Computed values

Ru(0001) with a quarter monolayer of atomic oxygen adsorbed at hcp hollows in a (2×2) arrangement, C atom (bonded to 2 H and 2 C; one of 2 alike) of intact adsorbed (benzene)(1,3-cyclohexadiene)ruthenium, adsorbate coverage of 0.99 per nm² / r2SCAN+rVV10 (remark: partly dissociated, with a bond stretched by over 18%; at best metastable, as a reacted form is lower) / height relative to the topmost heavy atom of the surface before adsorption: 3.8 Å
C-type yttrium oxide, nearest-neighbor Al_Y–Al_Y pair, charge -1, spin 1/2, on the Y site with 6 O at a mean 2.28 Å and the Y site with 6 O at a mean 2.28 Å, about C1 symmetry, nucleus: Y with 6 O at 2.24 to 2.39 Å, 3.83 Å from the atom with the most spin / r2SCAN on HSE06 geometries / atomic spin population (Voronoi partitioning): 0.117 electrons
bare Si(111), with adatoms and rest atoms (2×2), surface Si atom (bonded to 3 Si, and to S of the adsorbate; 0.2 Å above the adsorbate-free surface's top heavy atom) beside reacted EtSH (split into C2H5S (on Si) and H (on Si)), coverage 0.65 per nm² / HSE06 ΔSCF on r2SCAN+rVV10 geometries (remark: its lab check passed, but had no case like this; the real surface's full reconstruction is left out; other products may be lower) / Si 2p3/2 core-level binding energy (CLBE, from the surface's pre-adsorption vacuum level, aligned to one measured peak): 104.79 eV / Si 2p3/2 BE shift from the substrate signal: 0.69 eV
hexagonal boron nitride, nearest-neighbor B_N–Si_B pair, at the measured lattice, charge 0, spin 1/2, about Cs symmetry, nucleus: B with 2 B at 1.61 Å and 1 Si at 1.76 Å, part of the defect and with the most spin / HSE06 / nuclear quadrupole coupling constant of ¹¹B: 3.37 MHz / EFG asymmetry parameter η: 0.48 / atomic spin population (Voronoi partitioning): 0.484 electrons / local s-channel spin population (PAW-sphere projection): 0.056 electrons / p-orbital spin population in the atom's PAW sphere: 0.205 electrons
otherwise clean GaP(110), reaction SiH3* → SiH2* + H* (decomposition of an adsorbed fragment; the group's H moves to a surface Ga atom that is two bonds from its site, and its Si atom bonds to a surface P atom that is three or more bonds from its site) at two bonded surface atoms (Ga-SiH3 and P-H), 1.25 nm² cell / r2SCAN+rVV10 (remark: its k-points omit Γ, so the gap may be too wide) / ε_HOMO of the starting slab relative to the vacuum level: -5.78 eV / energy of the slab's lowest unoccupied state relative to the vacuum level before reaction: -3.87 eV
bcc iron, Mg_Fe center / PBEsol / local moment of the impurity atom: 0.0 μ_B / ΔM_tot (defective minus pristine cell): -4.1 μ_B
hydroxylated alpha-Al2O3 (0001) carrying 15.3 × 10¹⁴ bridging OH/cm², band of the symmetric C-H stretch of CH3 bonded to C (one mode per cell) at the reacting site after the step O-SiMe3* + ZnEt2 → O-ZnEt* + SiMe3Et (earlier: SiMe3(NMe2) binds at O-H and loses NMe2 as HNMe2), A_cell = 1.4 nm² / r2SCAN+rVV10 (remark: not checked against measurements; the product may have lower forms) / IIR per cell (E ⊥ surface): 0.5 km/mol
alpha-quartz SiO2 (P3221), Al on Si's site next to As on Si's site, in its lowest form at each charge / HSEsol (remark: not checked against measurements) / relaxation volume of the defect with charge +1, electron chemical potential at the VBM: 0.9 Å³ / relaxation volume in charge state +1 with the Fermi level at the conduction band minimum: 17.6 Å³
bare TiN(100) surface, adsorbed product of the step Hf(NMe2)3* → Hf(NMe2)2* + NMe2* (earlier: Hf(NMe2)4 dissociates at its bond to NMe2), adsorbate coverage of 0.86 per nm² / r2SCAN on r2SCAN+rVV10 geometries (remark: the program warned about the relaxation's electronic state; the product may have lower forms) / Φ_(surface+adsorbate): 2.78 eV
amorphous La2Si2O7, one He atom, at one cell's bottleneck, in a ring of 3 La, 1 Si and 4 O atoms, centred 1.54 Å from the nearest atom of the undisturbed glass, closest contact He to O 2.30 Å / r2SCAN on r2SCAN+rVV10 geometries (remark: not checked against measurements; a learned potential made the glass; bonds of the glass change) / overall permeation barrier along the optimal minimum-energy path (MEP) through the glass, referenced to the isolated gas species: 0.96 eV / diffusion barrier (highest point on the lowest-barrier path through the glass, relative to the lowest-energy site): 0.95 eV
non-crystalline In–Ga–Zn oxide with [In]:[Ga]:[Zn] = 2:1:3, Zn atom (with a share of the trapped electrons; neighbours O at 1.92, 2.02 and 2.05 Å; nearest metal In at 2.55 Å; 6.4 Å from the defect) at an O vacancy holding one H (charge -1; as H on metal; the missing O was bonded to 3 In and 1 Zn; nearest metals In at 2.0 Å, Zn at 2.4 Å, In at 2.4 Å, In at 2.5 Å and Zn at 2.9 Å) / r2SCAN ΔSCF (remark: not checked against measurements; a learned potential made the glass; metals trap two of the electrons, and in HSE06 such forms are almost never as stable as charge +1; includes a lasting rearrangement of the glass; without the cell's charged background, about 0.2 eV higher per unit of positive charge) / Zn 2p core-level shift (CLS) from the mean Zn binding energy in the pristine film: 0.31 eV
gaseous BH2(OH2), name: aquadihydridoboron / binary-encounter-Bethe (BEB) theory on G0W0 levels//ωB97X-D3(BJ) (remark: not checked against measurements) / electron-impact ionization rate constant (Maxwellian EEDF, Te = 2 eV): 7.4e-16 m³/s / electron-impact ionization rate constant (Maxwellian EEDF, Te = 3 eV): 3.3e-15 m³/s / electron-impact ionization rate constant (Maxwellian EEDF, Te = 5 eV): 1.4e-14 m³/s / electron-impact ionization rate constant (Maxwellian EEDF, Te = 10 eV): 5.2e-14 m³/s